According to PBEsol on r²SCAN geometries, Ir impurity in RhSi (rhodium silicide) [Pnma] (rich limits from the elemental reference phases or the onset of spontaneous vacancy formation, neglecting secondary compound phases) (remark: the same calculation in r2SCAN missed its lab check; may not be converged with the cell's size; this route is in doubt) has an equilibrium activation energy of diffusion by Si vacancies, from its most stable site (Rh-rich) of 3.64 eV and an equilibrium activation energy of diffusion by Si vacancies, from its most stable site (Si-rich) of 8.95 eV.
At the r²SCAN level, Ag impurity in NbSi$_2$ (niobium disilicide) [P6$_2$22] (rich limits from the elemental reference phases or the onset of spontaneous vacancy formation, neglecting secondary compound phases) (remark: this method missed its lab check) shows an equilibrium activation energy of diffusion by Si vacancies, from its most stable site (Nb-rich) of 2.37 eV and an equilibrium activation energy of diffusion by Si vacancies, from its most stable site (Si-rich) of 3.17 eV.
According to RPBE on r²SCAN geometries, K impurity in CoSi$_2$ (cobalt disilicide) [Fm$\bar{3}$m] (rich limits from the elemental reference phases or the onset of spontaneous vacancy formation, neglecting secondary compound phases) (remark: the same calculation in r2SCAN missed its lab check; this route is in doubt) has an equilibrium activation energy of diffusion by Si vacancies, from its most stable site (Co-rich) of 0.85 eV and an equilibrium activation energy of diffusion by Si vacancies, from its most stable site (Si-rich) of 2.01 eV.
At the r²SCAN level, dissolved Rh in NiSi [Pnma] (rich limits set by the pure elements or spontaneous vacancies, ignoring other compounds) (remark: this method missed its lab check; may not be converged with the cell's size; this route is in doubt) shows an equilibrium activation energy of diffusion by Si vacancies, from its most stable site (Ni-rich) of 2.82 eV and an equilibrium activation energy of diffusion by Si vacancies, from its most stable site (Si-rich) of 5.66 eV.
At the RPBE on r²SCAN geometries level, Cu impurity in IrSi (iridium monosilicide) [Pnma] (rich limits from the elemental reference phases or the onset of spontaneous vacancy formation, neglecting secondary compound phases) (remark: the same calculation in r2SCAN missed its lab check) shows an equilibrium activation energy of diffusion by Si vacancies, from its most stable site (Ir-rich) of 2.76 eV and an equilibrium activation energy of diffusion by Si vacancies, from its most stable site (Si-rich) of 6.74 eV.